We ran r2SCAN+rVV10 on the reaction O-Fe(C5H5)* + H2O + H2O → O-Fe(OH)* + CpH + H2O (co-reactant's ligand exchange; following O-H* + FeCp2 → O-Fe(C5H5)* + CpH; the grafted Fe is bonded to one O and one OH of the surface) on silanol-terminated SiO₂(101) in the α-cristobalite structure, α_OH = 4.9 OH/nm² (single silanols only) (1.63 nm² cell) (remark: this method missed its lab check on barriers) and found that its ΔE‡ (from the adsorbed state) is 1.20 eV, its E_TS relative to separated reactants is -0.36 eV, its reverse reaction barrier relative to the adsorbed product state is 1.37 eV and its energetic span of the reaction path, desorption included (largest rise from any state to a later one) is 2.01 eV.

We ran HSE06-D3(BJ)//r2SCAN+rVV10 with a ωB97M-V cluster correction on the etch step (*Ge)2(*GeH)Ge(OH) + H2O(g) + H2O(g) → (*Ge)2Ge(OH)2 + *GeH2 + H2O(g) (H2O breaking the Ge-Ge dimer bond, with a second H2O as the proton's relay) on H/Ge(100)-(2×1) with H-Ge-Ge-H dimers (1.28 nm² cell) (remark: r2SCAN+rVV10 missed its lab check on barriers) and found that its barrier height ΔE‡ above the adsorbed pre-reaction complex is 1.33 eV, its TS energy relative to isolated reactants is 0.46 eV and its activation energy of the reverse reaction starting from the adsorbed products is 1.06 eV.

When the reaction O-H* + SiH3Me → O-SiH2Me* + H2 (first ligand exchange) on hydroxylated HfO₂(1̄11) of the monoclinic phase, with 2.3 terminal and 2.3 bridging OH groups per nm² (1.31 nm² cell) is calculated with r2SCAN+rVV10 (remark: this method missed its lab check on barriers), the intrinsic activation energy (adsorbed state to transition state) is 0.76 eV, the TS energy relative to isolated reactants is 0.12 eV, the reverse barrier height measured from the adsorbed product state is 1.40 eV and the overall barrier for reaction and desorption, taken as the largest uphill energy difference from any earlier to any later state is 0.76 eV.

We ran r2SCAN+rVV10 on the reaction Si-H* + AlMe2Cl → Si-Me* + AlHMeCl (ligand's swap with surface hydrogen) on Si(100)-2×1 fully terminated by H–Si–Si–H dimers (1.18 nm² cell) (remark: not checked against measurements) and found that its intrinsic activation energy (adsorbed state to transition state) is 1.06 eV, its TS energy relative to isolated reactants is 0.48 eV, its reverse barrier height measured from the adsorbed product state is 0.91 eV and its overall barrier for reaction and desorption, taken as the largest uphill energy difference from any earlier to any later state is 1.06 eV.